Simulation summary

N on S's site in free-standing monolayer 1T-PtS2 | r2SCAN+rVV10 | most stable charge state for E_F at midgap: 0.00 e
Hf adsorbed on free-standing single-layer 2H-MoSe2 | dielectric-dependent range-separated hybrid r2SCAN (remark: a charge is only barely stable) | most stable charge state for E_F at midgap: 1 e | most positive stable charge state: 2 e | most negative thermodynamically stable charge: -1 e
Si on Ga's site in free-standing monolayer GaS | r2SCAN+rVV10 | most stable charge state for E_F at midgap: 1 e
Al adatom defect on a suspended 1T-HfS2 monolayer | dielectric-dependent range-separated hybrid r2SCAN (remark: a further charge may be stable) | most stable charge state for E_F at midgap: 1 e | most positive stable charge state: 2 e | most negative thermodynamically stable charge: 0.00 e
H adatom on free-standing monolayer h-BN | r2SCAN+rVV10 | most stable charge state for E_F at midgap: -1 e
Cl on S's site beside Cl on S's site in the same plane in free-standing monolayer 2H-WS2 | r2SCAN+rVV10 | most stable charge state for E_F at midgap: 1 e
substitutional I on the S site in freestanding 1T-SnS2 monolayer | HSE06 | most stable charge state for E_F at midgap: 1 e | most positive stable charge state: 1 e | most negative thermodynamically stable charge: 0.00 e
P-for-Se substitution in a suspended 2H Janus MoSSe monolayer | r2SCAN+rVV10 | most stable charge state for E_F at midgap: -1 e